Computed values

We ran GGA-PBEsol on ZrWN [P4/nmm] and found that its K_0 is 179 GPa.